DFT results

With r2SCAN meta-GGA, we obtain for a P substitutional on O in indium gallium zinc oxide InGaZnO4 [P2/m] (ordered cations, at the O site with nearest neighbours 3 In + 1 Zn (d_avg = 2.12 Å), spin moment 1 μB in the +6 charge state and 0 μB in the +5 charge state) (remark: it has rearranged away from the named sites; one charge is never the lowest (negative U); an unsure charge correction; one charge would lose its carrier to a band; such values missed their lab check) an effective mode energy in charge state +6, one-dimensional +6/+5 configuration coordinate of 18 meV, a structural relaxation energy of the q = +5 state from the atomic positions of the q = +6 state of 0.88 eV, an electron–phonon coupling strength (Huang–Rhys factor) in charge state +5, from the geometry of charge state +6 of 38, an effective mode energy in charge state +5, one-dimensional +6/+5 configuration coordinate of 18 meV and a PL FWHM (0 K, electron capture, initial charge +6) of 0.38 eV. Calculations on In on Hf's site next to a vacancy of O in monoclinic HfO2 [P21/c] (on the O site with 3 Hf neighbours at a mean 2.08 Å, net spin 1 μB at charge +2 and 0 μB at charge +1) with DD-r2SCAN (remark: such values missed their lab check) yield an effective mode energy in charge state +2, one-dimensional +2/+1 configuration coordinate of 27 meV, a structural relaxation energy of the q = +1 state from the atomic positions of the q = +2 state of 1.44 eV, an electron–phonon coupling strength (Huang–Rhys factor) in charge state +1, from the geometry of charge state +2 of 42, an effective mode energy in charge state +1, one-dimensional +2/+1 configuration coordinate of 30 meV and a PL FWHM (0 K, electron capture, initial charge +2) of 0.57 eV. Calculations on interstitial H adjacent to interstitial O in beta-Si3N4 (spin-polarized, total moment 1 μB at charge state 0 and 0 μB at charge state -1, not the lowest-energy structure but a metastable one at charge state -1) with HSE06 hybrid DFT (remark: one charge is never the lowest (negative U); such values missed their lab check) yield an effective mode energy in charge state 0, one-dimensional 0/-1 configuration coordinate of 41 meV, a structural relaxation energy of the q = -1 state from the atomic positions of the q = 0 state of 1.58 eV, an electron–phonon coupling strength (Huang–Rhys factor) in charge state -1, from the geometry of charge state 0 of 27, an effective mode energy in charge state -1, one-dimensional 0/-1 configuration coordinate of 55 meV and a PL FWHM (0 K, electron capture, initial charge 0) of 0.66 eV.